Calculated properties

formula; symmetry; theory; result
BaAuZn2; Cmcm; r2SCAN meta-GGA; "principal EFG component Vzz at the Ba site -9.25 ×10²¹ V/m²; principal EFG component Vzz at the Au site 27.7 ×10²¹ V/m²; asymmetry parameter η of the Au EFG tensor 0.37"
ScIr2Ga3; Cmcm; r2SCAN meta-GGA; "principal EFG component Vzz at the Ir site -16.7 ×10²¹ V/m²; asymmetry parameter η of the Ir EFG tensor 0.57"
Sr2IrZn; Amm2; r2SCAN meta-GGA; "principal EFG component Vzz at the Ir site 10.4 ×10²¹ V/m²; asymmetry parameter η of the Ir EFG tensor 0.44; magnitude of e²qQ/h at the Ir site 206 MHz; frequency of the uppermost Ir NQR line 106 MHz"
PbAu2Cl8; I422; r²SCAN+rVV10; "principal EFG component Vzz at the Au site 1.10 ×10²¹ V/m²; asymmetry parameter η of the Au EFG tensor 0.88; magnitude of e²qQ/h at the Au site 14.5 MHz; frequency of the uppermost Au NQR line 8.13 MHz"